Relaxed structures from a DFT study of these cases:
- a Ga dangling bond (backed by three As) with added OH near the interface of Al2O3 on In0.5Ga0.5As(110)
- a Ga dangling bond (backed by three As) near the interface of Al2O3 on In0.5Ga0.5As(110)

They can include metastable forms and reference structures, such as a clean host or a free molecule. Learned potentials proposed many of the starting structures, and made any amorphous part.

A periodic cell (Al60As54Ga30H4In24O91), relaxed in r2SCAN:
263
Lattice="11.849 0 0 0 12.4576 0 0.4713 -0.3127 30.4117" pbc="T T T"
As 1.817 4.295 0.032
As 1.676 8.359 0.112
As 1.834 0.274 0.247
As 7.351 8.294 0.156
Ga 3.199 6.374 0.421
Ga 3.258 2.401 0.538
As 7.766 4.145 0.461
Ga 8.883 6.478 0.61
Ga 9.046 1.91 0.66
Ga 8.97 9.997 0.729
Ga 2.765 10.453 0.673
As 7.764 12.273 0.802
H 8.599 12.288 2.066
In 0.354 4.22 2.219
In 0.264 0.059 2.376
In 0.341 8.295 2.364
In 6.081 8.317 2.441
As 10.501 6.258 2.459
As 4.428 10.377 2.503
As 4.573 2.226 2.584
As 10.558 2.153 2.554
In 6.183 4.284 2.571
As 4.485 6.268 2.558
As 10.557 10.352 2.564
In 5.91 0.025 2.68
As 1.796 0.037 4.53
As 1.758 4.215 4.485
As 7.736 8.357 4.503
As 7.703 0.045 4.622
Ga 9.098 2.122 4.593
Ga 3.121 2.154 4.588
As 7.781 4.221 4.619
Ga 3.184 6.253 4.614
Ga 9.141 6.297 4.558
As 1.798 8.308 4.559
Ga 3.125 10.398 4.593
Ga 9.107 10.427 4.587
In 0.213 0.049 6.618
As 4.528 2.126 6.638
In 0.192 4.197 6.58
In 0.203 8.349 6.624
In 6.153 8.338 6.598
As 4.547 10.415 6.613
As 10.464 10.432 6.648
In 6.128 0.05 6.71
As 10.457 2.112 6.66
In 6.145 4.193 6.67
As 4.55 6.264 6.663
As 10.461 6.279 6.651
As 1.81 0.045 8.701
Ga 3.162 2.13 8.696
Ga 9.104 2.117 8.738
As 1.797 4.201 8.667
As 7.747 4.191 8.744
Ga 3.167 6.275 8.699
Ga 9.103 6.275 8.726
As 7.745 8.349 8.686
As 1.803 8.351 8.702
Ga 3.171 10.422 8.656
Ga 9.101 10.43 8.706
As 7.739 0.046 8.768
As 4.551 6.264 10.745
As 4.566 10.417 10.68
In 0.216 0.044 10.79
In 6.136 0.047 10.84
As 4.55 2.121 10.756
As 10.467 2.122 10.809
In 0.219 4.191 10.758
In 6.156 4.197 10.823
As 10.478 6.272 10.802
In 6.152 8.333 10.76
In 0.221 8.356 10.796
As 10.46 10.428 10.767
Ga 3.229 10.418 12.722
Ga 3.191 2.096 12.806
As 1.848 4.183 12.817
Ga 3.197 6.268 12.789
As 7.735 8.34 12.848
Ga 9.059 10.45 12.799
As 1.83 0.009 12.867
As 7.705 0.077 12.934
Ga 9.088 2.114 12.88
As 7.748 4.216 12.915
Ga 9.125 6.294 12.886
As 1.841 8.351 12.858
As 4.733 10.499 14.664
As 10.392 10.378 14.845
In 11.976 -0.018 14.883
As 4.57 2.103 14.902
As 10.506 2.11 14.921
In 12.065 4.173 14.852
As 4.491 6.262 14.88
In 6.132 8.296 14.928
In 6.118 4.2 14.982
As 10.541 6.287 14.96
In 0.252 8.426 14.963
In 6.355 0.085 15.224
Ga 2.736 2.327 16.482
Ga 3.187 10.52 16.493
Ga 2.752 6.463 16.613
As 1.81 0.113 16.944
As 7.937 3.944 16.921
Ga 8.947 10.299 16.856
Ga 9.075 6.11 16.957
As 1.496 4.345 17.142
As 7.635 8.137 17.062
As 1.704 8.645 17.113
Ga 9.592 1.913 17.246
As 7.863 0.05 17.397
O 4.576 10.785 17.87
H 7.107 4.134 18.166
H 4.888 9.88 18.215
O 3.542 6.355 18.33
O 10.253 9.956 18.276
O 10.887 2.824 18.454
O 9.945 5.563 18.859
O 10.425 0.463 19.077
Al 11.259 4.439 19.205
O 5.132 8.714 19.231
Al 10.851 11.298 19.248
O 3.742 0.907 19.349
Al 1.932 0.022 19.395
O 5.046 3.787 19.357
Al 4.527 11.702 19.373
Al 3.843 5.058 19.452
Al 3.788 7.67 19.519
Al 6.881 8.422 19.548
O 7.905 9.858 19.62
Al 9.609 9.048 19.69
O 0.678 11.09 19.677
O 8.611 7.613 19.805
Al 11.09 1.8 20.002
O 6.087 11.654 20.135
Al 4.024 2.458 20.21
O 2.743 3.873 20.216
Al 8.903 5.993 20.247
O 3.044 11.12 20.163
O 1.06 1.334 20.298
O 0.62 5.526 20.35
O 2.184 8.177 20.309
O 4.444 6.357 20.531
Al 1.785 9.935 20.46
O 7.321 5.253 20.55
O 11.167 8.429 20.628
Al 6.226 3.9 20.707
Al 7.949 11.163 20.717
O 10.728 3.543 20.759
O 9.954 10.649 20.75
Al 0.663 7.25 20.892
O 5.826 2.209 21.018
Al 6.182 0.537 21.214
O 7.942 0.451 21.22
O 6.61 7.9 21.335
Al 1.645 4.503 21.485
O 10.582 1.161 21.726
Al 5.81 6.336 21.666
Al 1.733 1.701 21.898
O 3.419 2.047 21.86
O 9.728 5.894 21.873
Al 11.078 9.857 21.967
O 5.444 4.588 22.111
O 1.074 9.87 22.087
O 4.945 0.122 22.328
Al 8.929 1.385 22.288
Al 10.066 4.16 22.289
O 7.658 10.471 22.35
O 1.016 3.161 22.522
O 2.583 5.429 22.622
O 8.596 3.108 22.667
O 0.438 6.925 22.674
Al 6.676 9.02 22.688
O 1.262 0.431 23.015
Al 10.519 7.081 23.04
Al 11.335 0.364 23.119
Al 4.702 1.869 23.138
O 4.973 9.529 23.053
O 5.056 6.719 23.224
O 10.362 8.811 23.217
O 10.944 11.17 23.26
Al 4.244 5.053 23.473
Al 4.707 11.253 23.478
Al 1.842 9.738 23.697
O 8.848 0.409 23.751
O 10.999 4.268 23.761
O 2.654 8.181 23.827
O 6.37 1.868 23.942
Al 1.874 6.536 23.904
Al 7.923 11.32 23.933
Al 4.405 8.1 24.044
O 2.981 11.074 23.997
O 4.208 3.381 24.101
Al 7.457 3.251 24.201
O 7.12 8.42 24.213
Al 12.221 2.884 24.348
O 6.255 11.632 24.265
O 11.037 1.487 24.44
Al 2.282 0.336 24.541
O 4.033 0.868 24.533
O 9.986 6.587 24.631
Al 10.684 10.025 24.628
O 6.744 4.673 24.782
O 1.921 2.093 24.947
O 3.346 5.846 24.876
O 0.622 9.69 24.924
O 8.924 10.386 24.987
Al 9.366 1.224 25.3
Al 11.121 5.235 25.275
Al 5.923 0.595 25.358
O 8.69 2.879 25.444
O 0.751 6.342 25.36
Al 3.617 2.552 25.549
O 4.833 8.292 25.781
Al 6.633 8.298 25.842
O 12.002 3.757 25.897
O 7.657 0.448 26.045
O 1.88 -0.248 26.175
Al 9.174 6.911 26.175
O 4.956 11.419 26.281
Al 6.678 5.196 26.431
O 7.451 6.808 26.363
O 10.769 10.315 26.439
O 5.062 1.777 26.556
Al 3.642 5.479 26.555
O 2.945 3.811 26.743
Al 3.303 11.314 26.732
O 10.09 5.526 26.78
Al 0.651 9.958 26.777
Al 8.983 10.038 26.767
O 2.496 9.743 26.879
O 7.174 9.667 26.865
O 9.94 1.358 26.973
Al 1.117 6.785 27.072
O 5.187 5.46 27.16
O 9.458 8.301 27.22
Al 3.74 8.503 27.244
Al 8.812 2.971 27.262
Al 1.276 3.611 27.253
O 2.847 6.947 27.276
O 7.475 4.127 27.623
O 12.14 8.249 27.57
Al 5.849 10.575 27.589
Al 7.902 0.25 27.783
O 0.881 1.952 27.928
O 0.693 5.236 27.921
O 9.019 11.365 28.021
O 3.408 0.106 28.073
Al 1.611 0.286 28.081
Al 4.964 0.97 28.149
O 0.456 11.371 28.109
Al 10.997 1.824 28.277
Al 10.809 5.147 28.341
O 4.724 9.474 28.287
O 7.897 1.87 28.423
O 10.287 3.455 28.381
O 6.276 12.149 28.35
Al 10.649 8.205 28.569
Al 10.656 11.403 28.813
Al 6.777 3.144 29.025
O 10.482 6.564 29.327
O 5.246 2.241 29.351
O 10.661 0.649 29.527
O 10.549 9.727 29.496
H 4.812 6.087 29.763

A periodic cell (Al60As54Ga30H4In24O91), relaxed in HSE06:
263
Lattice="11.849 0 0 0 12.4576 0 0.4713 -0.3127 30.4117" pbc="T T T"
As 1.678 4.131 0.142
As 1.655 8.225 0.193
As 7.371 8.258 0.193
As 1.657 12.436 0.306
As 7.822 4.126 0.42
Ga 3.127 6.19 0.489
Ga 9.085 1.894 0.639
Ga 8.908 6.445 0.659
Ga 8.964 10.017 0.728
Ga 2.755 10.297 0.823
As 7.764 12.269 0.828
Ga 2.792 2.098 0.859
H 8.591 12.284 2.1
In 0.258 4.128 2.35
In 0.307 8.213 2.44
In 6.151 4.162 2.503
As 10.47 6.193 2.549
In 6.09 8.212 2.482
In 0.206 12.36 2.491
As 10.522 2.03 2.613
As 4.495 2.116 2.621
As 4.476 6.163 2.583
As 10.49 10.241 2.633
As 4.442 10.258 2.608
In 5.875 12.398 2.698
Ga 9.048 2.02 4.639
As 1.729 4.119 4.571
As 7.705 4.107 4.616
Ga 9.08 6.187 4.631
As 1.776 8.217 4.62
As 7.676 8.243 4.587
As 1.766 12.4 4.62
Ga 3.104 2.056 4.692
Ga 3.166 6.154 4.66
Ga 3.108 10.308 4.69
Ga 9.041 10.316 4.65
As 7.645 12.403 4.659
In 0.173 -0.044 6.694
As 4.498 2.036 6.749
As 10.419 2.021 6.711
In 0.162 4.101 6.668
In 6.115 4.1 6.711
As 4.513 6.165 6.726
As 10.421 6.176 6.718
In 0.162 8.25 6.678
In 6.106 8.24 6.687
As 4.517 10.324 6.717
As 10.425 10.336 6.701
In 6.094 -0.041 6.764
As 1.767 -0.041 8.777
As 7.701 -0.037 8.821
Ga 3.124 2.047 8.821
Ga 9.072 2.036 8.802
As 1.747 4.112 8.767
As 7.7 4.104 8.803
Ga 3.124 6.183 8.769
Ga 9.068 6.183 8.806
As 1.755 8.26 8.763
As 7.704 8.257 8.77
Ga 3.13 10.333 8.76
Ga 9.063 10.341 8.768
As 4.51 6.177 10.817
In 6.104 8.245 10.842
As 4.535 10.338 10.789
As 10.427 10.346 10.826
In 0.181 -0.032 10.86
In 6.085 -0.015 10.883
As 4.493 2.049 10.906
As 10.436 2.049 10.882
In 0.192 4.111 10.877
In 6.114 4.111 10.892
As 10.442 6.186 10.889
In 0.183 8.272 10.862
Ga 3.2 10.346 12.848
Ga 8.989 10.358 12.837
As 1.801 -0.062 12.927
As 7.682 0.016 12.948
Ga 3.162 6.187 12.876
As 7.67 8.25 12.939
As 1.81 8.277 12.918
Ga 3.163 2.03 13.017
Ga 9.055 2.07 12.955
As 1.803 4.111 12.952
As 7.676 4.146 13.007
Ga 9.08 6.211 12.974
As 4.71 10.446 14.813
In 11.887 -0.089 14.859
As 10.322 10.304 14.866
As 10.489 2.069 14.995
In 12.077 4.122 15.036
As 4.437 6.188 14.983
As 10.521 6.229 15.031
In 6.069 8.224 15.028
In 12.056 8.392 14.995
In 6.059 4.108 15.106
In 6.332 0.084 15.198
As 4.494 2.035 15.157
Ga 2.679 6.499 16.704
Ga 3.177 10.505 16.671
As 1.646 -0.028 16.911
Ga 8.93 10.257 16.907
Ga 2.831 2.091 17.046
As 7.941 3.851 16.98
Ga 9.053 6.038 17.013
As 7.596 8.069 17.163
As 1.594 8.644 17.172
Ga 9.62 1.777 17.327
As 1.508 4.314 17.313
As 7.819 -0.017 17.375
H 5.301 11.328 17.678
O 4.487 11.016 18.094
H 7.129 4.045 18.244
O 10.299 9.98 18.293
O 3.572 6.611 18.376
O 10.84 2.829 18.465
O 3.364 1.47 18.909
O 9.962 5.542 18.87
O 10.453 0.496 19.007
Al 11.335 4.449 19.125
O 4.95 4.053 19.16
Al 10.924 11.34 19.222
Al 2.073 0.13 19.3
Al 3.756 5.257 19.442
O 5.139 8.942 19.543
Al 3.823 7.807 19.642
Al 6.997 8.411 19.62
Al 9.69 9.091 19.723
O 8.001 9.848 19.675
O 0.729 11.17 19.728
O 8.722 7.641 19.873
Al 4.793 10.67 19.921
Al 11.154 1.819 19.97
Al 4 2.67 20.017
O 6.274 11.575 20.071
O 2.732 4.061 20.249
O 3.111 11.274 20.231
O 1.08 1.35 20.282
Al 8.968 6.012 20.26
O 5.919 2.285 20.396
Al 6.212 3.998 20.412
O 0.668 5.682 20.413
O 2.246 8.339 20.374
O 7.318 5.363 20.543
Al 1.83 10.093 20.533
O 4.463 6.458 20.583
O 11.236 8.518 20.665
Al 6.298 0.671 20.778
O 10.909 3.594 20.753
O 10.019 10.725 20.758
Al 8.023 11.174 20.762
Al 0.741 7.378 20.913
O 8.028 0.509 21.108
O 6.651 7.917 21.386
Al 1.615 4.595 21.508
Al 5.909 6.296 21.628
O 10.643 1.171 21.683
O 3.516 2.144 21.695
Al 1.829 1.775 21.808
O 5.42 4.47 21.935
O 9.788 5.912 21.878
Al 11.131 9.934 21.968
O 4.912 10.2 21.988
O 5.214 0.437 22.076
O 1.132 9.945 22.147
Al 8.988 1.381 22.237
Al 10.17 4.179 22.256
O 7.706 10.454 22.383
O 1.099 3.183 22.533
Al 6.342 9.272 22.482
O 8.713 3.112 22.614
O 2.578 5.422 22.724
O 0.524 7.051 22.712
O 1.383 0.487 22.965
Al 4.791 1.962 23.016
Al 10.587 7.136 23.004
Al 11.438 0.403 23.058
Al 4.723 11.567 23.147
O 5.169 6.556 23.197
O 10.387 8.863 23.18
Al 4.275 5.009 23.342
O 10.997 11.226 23.288
O 8.897 0.404 23.709
O 11.094 4.366 23.73
Al 1.924 9.655 23.702
O 2.842 8.167 23.815
O 6.41 1.946 23.905
Al 1.923 6.604 23.92
Al 7.901 11.352 23.934
Al 7.56 3.268 24.118
O 4.238 3.406 24.062
O 6.059 8.74 24.136
O 3.167 10.885 24.11
O 4.06 0.717 24.162
O 6.2 11.653 24.156
Al 0.426 2.97 24.308
O 11.136 1.537 24.365
Al 4.48 7.644 24.385
Al 2.322 0.546 24.483
O 10.09 6.695 24.622
Al 10.68 10.026 24.591
O 6.925 4.736 24.653
O 3.54 6.019 24.906
O 0.659 9.677 24.903
O 8.83 10.255 24.945
O 2.024 2.217 24.966
Al 9.453 1.243 25.224
Al 5.927 0.611 25.263
Al 11.198 5.322 25.264
O 8.784 2.884 25.351
O 0.864 6.385 25.392
Al 3.656 2.768 25.587
Al 6.513 8.506 25.847
O 7.667 0.429 25.946
O 12.055 3.826 25.86
Al 3.302 11.011 25.943
O 2.032 -0.218 26.035
O 7.485 7.008 26.045
Al 9.233 7.018 26.146
O 4.786 8.163 26.102
O 4.975 1.783 26.341
Al 6.82 5.299 26.276
O 4.903 11.468 26.293
O 10.739 10.305 26.367
Al 3.744 5.601 26.63
O 2.958 3.976 26.738
O 10.155 5.633 26.754
O 2.495 9.698 26.8
Al 0.627 9.938 26.755
Al 8.945 10.082 26.769
O 10.045 1.377 26.871
O 7.098 9.802 26.89
Al 8.944 3.028 27.146
O 5.337 5.423 27.052
Al 1.15 6.806 27.137
Al 1.29 3.656 27.252
O 9.416 8.355 27.272
O 2.867 6.953 27.426
O 7.693 4.289 27.479
Al 3.709 8.555 27.494
O 12.124 8.267 27.574
Al 7.884 0.319 27.707
Al 5.728 10.718 27.669
Al 1.736 0.305 27.807
O 0.914 1.96 27.811
O 0.708 5.258 27.944
O 0.474 11.447 27.947
O 9.037 11.444 27.968
Al 4.934 1.193 28.08
O 3.364 0.546 28.248
Al 11.054 1.833 28.217
O 6.252 -0.146 28.293
O 8.007 1.967 28.261
O 10.372 3.483 28.291
Al 10.82 5.19 28.333
O 4.709 9.569 28.457
Al 10.634 8.24 28.601
Al 10.693 11.463 28.757
Al 6.927 3.297 28.852
O 5.41 2.544 29.035
O 10.491 6.59 29.334
O 10.678 0.69 29.483
O 10.565 9.798 29.471
H 4.678 5.886 29.755
